LDA gives spinel cadmium indate (remark: without LO-TO splitting) a highest-frequency Γ mode without LO–TO splitting of 603 cm-1.
PET-OMat-S (machine-learned potential) gives Ni2ZnTi (Fm-3m) a polycrystalline shear modulus in the Voigt-Reuss-Hill approximation of 41.27 GPa, an aggregate Young's modulus Y (VRH) of 113.9 GPa, an elastic constant C11 of 173.1 GPa, an elastic constant C12 of 149.8 GPa, an elastic constant C44 of 89.15 GPa and a ν (Hill average) of 0.380.